Se6TbTl3Tm2 in C2/m, No. 12 | r2SCAN+rVV10 shifted to the HSE06 gap | index of refraction for b-polarized light (589 nm): 2.94 | n (E ∥ a, λ = 589 nm): 2.94 | refractive index n for 589 nm light polarised normal to (001): 3.08
C16H17IO3 in P-1, No. 2 | r2SCAN+rVV10 | calculated bandgap energy: 3.23 eV